Task: estimate the DFT-PBEsol result for Fe$_{5}$Ge$_{2}$ (C2/m, #12) (spin-paired calculation).
Answer: V/N 11 A^3/atom

Q: What does PET-OMat-S (machine-learned potential) give for AuCuIn2Bi4 (P3m1) (-0.5% biaxial strain in the (0001) plane)?
A: The V/N is 28 A^3/atom.

Task: estimate the hybrid DFT (HSE06) result for ordered In$_{0.8}$Al$_{0.1}$Ga$_{0.1}$P$_{0.6}$Sb$_{0.4}$ (No. 5).
Answer: V/N 28 A^3/atom

Task: estimate the SevenNet-l3i5 (machine-learned potential) result for Ba2PbGeO6 (P4/mmm).
Answer: V/N 15 A^3/atom